DFT results

Within r2SCAN+rVV10 + harmonic transition-state theory on rescaled rev-vdW-DF2 geometries and vibrations, outward diffusion of H at the Rh(110) surface (1.6 H atoms/nm², from its most stable site up to 2.15 Å deep to that on the surface, no tunneling) is found to have a log₁₀(k/s⁻¹) at 200 °C of 12.3, a log₁₀(k/s⁻¹) at 300 °C of 12.4 and a log₁₀(k/s⁻¹) at 400 °C of 12.5.
Within r2SCAN+rVV10 + harmonic transition-state theory on rescaled rev-vdW-DF2 geometries and vibrations, inward H diffusion at stepped Mo(321) (the most weakly bound atom of an adsorbed layer of 10.8 H atoms/nm² (6 per cell), with the others left on the surface, from its most stable site on the surface to that up to 2.15 Å deep, no tunneling) (remark: not checked against measurements; a lower route may have been missed) is found to have a log₁₀(k/s⁻¹) at 200 °C of -2.3, a log₁₀(k/s⁻¹) at 300 °C of 0.4 and a log₁₀(k/s⁻¹) at 400 °C of 2.3.
Within transition-state theory on CCSD(T)//PBE0-D3(BJ) with Lindemann falloff, the gas-phase reaction AlH(CH3)F → Al(CH2)F + H2 (remark: the same calculation in ωB97M-V missed its lab check on main-group rates) is found to have a log₁₀ of the unimolecular rate constant k$_{uni}$ (s⁻¹) at 300 °C in 100 Pa of N$_{2}$ of -15.5.
Within transition-state theory on r2SCAN+rVV10, the reaction Si-CH3 + H2O → Si-OH + CH4 of one molecule with one Si-CH3 bond in amorphous SiC:H dielectric whose H atomic fraction is 42% (represented by Si$_{40}$C$_{44}$H$_{60}$) (at one 1.89 Å bond picked for a low product, with the attacked Si bonded to 3 C and 1 Si, and the leaving C to 3 H and 1 Si at angles of 107°, 107° and 119° to the bond) (remark: not checked against measurements; the glass is a bond-switching model; may be several orders of magnitude too high; no tunnelling or back reaction) is found to have a log10(k/s⁻¹) at 25 °C, with the molecule already next to the bond of -8.5 and a log10 of the reaction rate per bond in s⁻¹ at 25 °C, in equilibrium with the gas at 1 bar of -25.1.
Within rev-vdW-DF2 + harmonic transition-state theory, O out-diffusion at the Al/Ni-terminated NiAl(110) surface (the most weakly bound atom of an adsorbed layer of 10.0 O atoms/nm² (7 per cell), with the others left on the surface, from its most stable site 2.15 to 4.3 Å deep to that up to 2.15 Å deep) (remark: not checked against measurements) is found to have a log₁₀(k/s⁻¹) at 200 °C of 7.5, a log₁₀(k/s⁻¹) at 300 °C of 8.4 and a log₁₀(k/s⁻¹) at 400 °C of 9.1.
inward diffusion of O at the Si-terminated MnP-type RhSi(011) surface (axes b < a < c, 1.3 O atoms/nm², from its most stable site up to 2.15 Å deep to that 2.15 to 4.3 Å deep) was studied in RPBE + harmonic transition-state theory on rescaled rev-vdW-DF2 geometries and vibrations (remark: not checked against measurements), where its log₁₀(k/s⁻¹) at 200 °C equals 9.3, its log₁₀(k/s⁻¹) at 300 °C equals 10.0 and its log₁₀(k/s⁻¹) at 400 °C equals 10.4.
Within transition-state theory on r2SCAN+rVV10, the reaction Al-N + H2O → Al-OH + H-N of one molecule with one Al-N bond in amorphous Al3O3N (at one 1.78 Å bond picked as typical, with the attacked Al bonded to 2 O and 2 N, and the leaving N to 4 Al at angles of 94°, 110° and 116° to the bond) (remark: not checked against measurements; a learned potential made the glass; other bonds change too; may be several orders of magnitude too high; the search is unsure in glasses with a metal; rough, as the saddle's unstable mode wasn't resolved; the attacked bond doesn't fully break; a higher saddle may lie on the way; no tunnelling or back reaction) is found to have a log10(k/s⁻¹) at 25 °C, with the molecule already next to the bond of -7.1 and a log10 of the reaction rate per bond in s⁻¹ at 25 °C, in equilibrium with the gas at 1 bar of -22.9.
Within r2SCAN+rVV10 + harmonic transition-state theory on rescaled rev-vdW-DF2 geometries and vibrations, outward diffusion of O at the W(110) surface (1.8 O atoms/nm², from its most stable site 2.15 to 4.3 Å deep to that on the surface) is found to have a log₁₀(k/s⁻¹) at 200 °C of 6.9, a log₁₀(k/s⁻¹) at 300 °C of 8.0 and a log₁₀(k/s⁻¹) at 400 °C of 8.7.